Simulation summary

Task: estimate the LDA result for orthorhombic MgHg₂Te₃ [Cmc2₁, #36].
Answer: hole effective mass (harmonic mean over directions) 0.094 m_0